Computed values

crystal & space group & method & result \\
\hline
AsCaPt5 & #123 & r2SCAN & interband imaginary permittivity ε″ at 3 eV 15; interband imaginary permittivity ε″ at 5 eV 7.3 \\
C3Mo2Ta2 & #12 & r2SCAN & interband imaginary permittivity ε″ at 0.5 eV 55; interband imaginary permittivity ε″ at 0.75 eV 42; interband imaginary permittivity ε″ at 1 eV 39; interband imaginary permittivity ε″ at 1.25 eV 37; interband imaginary permittivity ε″ at 1.5 eV 29; interband imaginary permittivity ε″ at 2 eV 25 \\
Mg14NiSn & #38 & r2SCAN & interband imaginary permittivity ε″ at 0.5 eV 145; interband imaginary permittivity ε″ at 0.75 eV 95; interband imaginary permittivity ε″ at 1 eV 74; interband imaginary permittivity ε″ at 1.25 eV 59; interband imaginary permittivity ε″ at 1.5 eV 40; interband imaginary permittivity ε″ at 2 eV 18 \\
Pd3Zn & Pmmn & r2SCAN & interband imaginary permittivity ε″ at 0.5 eV 75; interband imaginary permittivity ε″ at 0.75 eV 50; interband imaginary permittivity ε″ at 1 eV 38; interband imaginary permittivity ε″ at 1.25 eV 33; interband imaginary permittivity ε″ at 1.5 eV 29; interband imaginary permittivity ε″ at 2 eV 20 \\
ordered SnTa0.5Nb0.5Se2 & #187 & r2SCAN & interband imaginary permittivity ε″ at 0.5 eV 41; interband imaginary permittivity ε″ at 0.75 eV 13; interband imaginary permittivity ε″ at 1 eV 12; interband imaginary permittivity ε″ at 1.25 eV 9.3; interband imaginary permittivity ε″ at 1.5 eV 12; interband imaginary permittivity ε″ at 2 eV 10 \\
CuPd9Sb2 & #123 & r2SCAN & interband imaginary permittivity ε″ at 3 eV 13; interband imaginary permittivity ε″ at 5 eV 6.1 \\
As3Ba2Pt7Sc & #119 & r2SCAN & interband imaginary permittivity ε″ at 0.5 eV 57; interband imaginary permittivity ε″ at 0.75 eV 35; interband imaginary permittivity ε″ at 1 eV 32; interband imaginary permittivity ε″ at 1.25 eV 32; interband imaginary permittivity ε″ at 1.5 eV 26; interband imaginary permittivity ε″ at 2 eV 16 \\
Al5Y6Zn & #65 & r2SCAN & interband imaginary permittivity ε″ at 3 eV 16; interband imaginary permittivity ε″ at 5 eV 4.2 \\
Ca5Ir2Zn5 & #12 & r2SCAN & interband imaginary permittivity ε″ at 3 eV 9.5; interband imaginary permittivity ε″ at 5 eV 3.2 \\
AlCaGe2Pd & #119 & r2SCAN & interband imaginary permittivity ε″ at 0.5 eV 9.9; interband imaginary permittivity ε″ at 0.75 eV 10; interband imaginary permittivity ε″ at 1 eV 13; interband imaginary permittivity ε″ at 1.25 eV 15; interband imaginary permittivity ε″ at 1.5 eV 18; interband imaginary permittivity ε″ at 2 eV 17 \\
NbW2Mo & Immm & r2SCAN & interband imaginary permittivity ε″ at 0.5 eV 33; interband imaginary permittivity ε″ at 0.75 eV 27; interband imaginary permittivity ε″ at 1 eV 33; interband imaginary permittivity ε″ at 1.25 eV 34; interband imaginary permittivity ε″ at 1.5 eV 32; interband imaginary permittivity ε″ at 2 eV 24 \\
Ca4ZnIn & C2/c & r2SCAN & interband imaginary permittivity ε″ at 0.5 eV 73; interband imaginary permittivity ε″ at 0.75 eV 63; interband imaginary permittivity ε″ at 1 eV 37; interband imaginary permittivity ε″ at 1.25 eV 25; interband imaginary permittivity ε″ at 1.5 eV 21; interband imaginary permittivity ε″ at 2 eV 9.7 \\